c-Si, sulfur-oxygen pair (S<sub>Si</sub>–O<sub>i</sub>), charge +1, C1 symmetry, local vibrational mode: the 2nd highest of 2, mainly a stretch of Si-O; DFT-r2SCAN; Δω<sub>harm</sub> (¹⁶O → ¹⁸O at the defect O) -3.9 cm-1
4H-SiC, titanium-nitrogen pair (Ti<sub>Si</sub>–N<sub>i</sub>), 4H polytype, charge -1, Cs symmetry, local vibrational mode: the 3rd highest of 4, mostly of atoms other than the defect's N; DFT-r2SCAN; harmonic wavenumber shift on replacing ¹²C with ¹³C at a neighboring site 1.38 Å from the defect N atom -29.5 cm-1
monoclinic HfO<sub>2</sub> [P2<sub>1</sub>/c], carbon-tungsten pair (C<sub>O</sub>–W<sub>Hf</sub>), charge 0, at a 3-fold site of O, C1 symmetry, local vibrational mode: the only one, mainly a stretch of W-C; DFT-r2SCAN (remark: its lab check passed, but had no case like this); ¹²C→¹³C isotope shift of the harmonic frequency for the defect's C atom -41.2 cm-1